DFT results

compound  space group  system  method  phonon frequency below which 50% of the heat is carried [cm^-1]  phonon frequency below which 90% of the heat is carried [cm^-1]
BaAsSe3  P21/c, monoclinic  at 300 K  r²SCAN+rVV10  22  65
Cu2MoSe4  I-42m, tetragonal  at 300 K  r²SCAN+rVV10  43  90
ordered Ba0.5Sr0.5O  R-3m, rhombohedral  at 300 K  DFT-r2SCAN  65  227
FeTh2Se5  C2/c  at 300 K  DFT-r2SCAN  34  90